{"compound": "Ga4Sb3S4", "space_group": "P312", "method": "r²SCAN+D4", "volume [Å3/atom]": 27}
{"compound": "Ta2SiB2", "space_group": "Pmmn", "method": "r2SCAN meta-GGA", "volume [Å3/atom]": 11}
{"compound": "chalcopyrite copper gallium ditelluride", "expt.": "formation enthalpy -168.2 kJ/mol", "method": "HSE06+D3", "ΔEf [eV/atom]": -0.3}
{"compound": "Hf3C2Bi2", "space_group": "R-3m", "method": "r²SCAN+D4", "interlayer sliding barrier [meV/Å²]": 1.44, "energy barrier for interlayer sliding at the more resistant gap if two exist [meV/Å²]": 1.44}
{"compound": "Sn2GeN4", "space_group": "Fd-3m", "system": "(311) surface", "method": "r²SCAN+rVV10", "surface formation energy [J m⁻²]": 1.9}
{"compound": "KPt4Si4", "space_group": "I422", "expt.": "KPt4Si4 (tetragonal, I4/mcm): density 9.34 g/cm³ (directly measured, not X-ray density)", "method": "r2SCAN meta-GGA", "density [g/cm³]": 9.36, "E_coh [eV/atom]": 5.25, "electronic density of states at the Fermi level N(EF) [per eV per atom]": 0.319}
{"compound": "Ba6IrGa2", "space_group": "P-62m", "method": "r2SCAN meta-GGA", "bulk modulus [GPa]": 21}
{"compound": "ditantalum carbide (Ta2C)", "space_group": "Pbcn", "system": "(010) slab", "method": "r2SCAN meta-GGA", "surface formation energy [J m⁻²]": 3.6}
{"compound": "CaAg6O8", "space_group": "Pm-3", "method": "r2SCAN meta-GGA", "total magnetic moment per atom [Bohr magnetons per atom]": 0.0}
{"compound": "KNbO2", "space_group": "Cm", "method": "HSE06 hybrid DFT", "calculated minimum direct band gap [eV]": 2.03, "calculated band gap with SOC [eV]": 1.90}
{"compound": "Sc3Cu2ZnN", "space_group": "Fd-3m", "method": "r2SCAN meta-GGA", "volume [Å3/atom]": 15}
{"compound": "inverse spinel dizinc stannate", "space_group": "P4122", "system": "neutral missing O atom, O-rich", "method": "r2SCAN meta-GGA", "E_f [eV]": 4.2}
{"compound": "CaSnSe2", "space_group": "Cmcm", "method": "optB86b-vdW", "ΔEf [eV/atom]": -1.2}
{"compound": "LiNdCl4", "space_group": "I41/a", "method": "r²SCAN+rVV10", "ΔEf [eV/atom]": -2.5}
{"compound": "Cs3CoFeWN4", "space_group": "P-1", "method": "r2SCAN meta-GGA", "remark": "the magnetic order is undecided", "total magnetic moment per atom [Bohr magnetons per atom]": 0.1}
{"compound": "perovskite barium metastannate", "method": "TASK", "calculated Eg^dir − Eg (TASK) [eV]": 0.51}
{"compound": "Mo6N7(0001) slab", "space_group": "P63mc", "method": "r2SCAN meta-GGA", "surface formation energy [J m⁻²]": 1.3}
{"compound": "Cs3Ga13As10", "space_group": "Pm-3", "method": "r²SCAN+rVV10", "weighted surface energy γ̄ (Wulff shape) [J m⁻²]": 0.65, "fraction of the Wulff shape covered by the predominant {hkl} family [%]": 52, "flatness of the equilibrium crystal shape": 1, "degree of elongation of the equilibrium particle shape": 1, "sphericity of the Wulff shape": 0.98, "formation energy of a 5-nanometer particle [eV/atom]": -0.282}
{"compound": "AcSCl", "space_group": "R-3m", "method": "r²SCAN+rVV10", "modulus of rigidity (G) [GPa]": 22, "Young's modulus E [GPa]": 59}
{"compound": "C16H17O2N", "space_group": "P21", "method": "r²SCAN+D4", "modulus of rigidity (G) [GPa]": 6, "Young's modulus E [GPa]": 14}
{"compound": "La7YBi7IO32", "space_group": "P1", "system": "element: Bi", "method": "r²SCAN, with a core hole", "mean EB(Bi 4f7/2) with the core hole included [eV]": 157.37, "site-to-site spread in Bi 4f7/2 binding energy (max − min) [eV]": 0.40}
{"compound": "Ba4Bi2RhIrO10", "space_group": "P-1", "method": "r2SCAN meta-GGA", "bulk modulus [GPa]": 84}
{"compound": "CoCu3Be8", "space_group": "R3m", "method": "r2SCAN meta-GGA", "density [g/cm³]": 5.12, "energy above the convex hull of competing phases [meV/atom]": 32, "E_coh [eV/atom]": 4.04, "electronic density of states at the Fermi level N(EF) [per eV per atom]": 0.26}
{"compound": "GeMoO5", "space_group": "P4/n", "method": "r²SCAN+U", "modulus of rigidity (G) [GPa]": 39, "Young's modulus E [GPa]": 89}
{"compound": "MgBeC", "space_group": "P4/nmm", "system": "(001) surface", "method": "r²SCAN+rVV10", "WF [eV]": 2.4}
{"compound": "LuBeAlO4", "space_group": "Pnma", "method": "r2SCAN meta-GGA", "r2SCAN high-frequency relative permittivity": 3.34}
{"compound": "PdScO2", "space_group": "R-3m", "method": "r2SCAN meta-GGA", "total magnetic moment per atom [Bohr magnetons per atom]": 0.0}
{"compound": "SrCaZn2O4", "space_group": "P21/m", "method": "r2SCAN meta-GGA", "modulus of rigidity (G) [GPa]": 56, "Young's modulus E [GPa]": 141}
{"compound": "melilite-type distrontium zinc disilicate", "method": "r2SCAN meta-GGA", "calculated band-gap energy [eV]": 4.6}
{"compound": "Y2Cu5Be2Al3", "space_group": "Pmmn", "method": "r2SCAN meta-GGA", "density [g/cm³]": 5.56, "energy above the convex hull of competing phases [meV/atom]": 10, "E_coh [eV/atom]": 4.22, "electronic density of states at the Fermi level N(EF) [per eV per atom]": 0.37}
{"compound": "Li2MgAl20", "space_group": "I4/mmm", "method": "r2SCAN meta-GGA", "ΔEf [eV/atom]": 0.0}
{"compound": "LaCuSb2", "space_group": "P4/nmm", "method": "r²SCAN+rVV10", "ΔEf [eV/atom]": -0.8}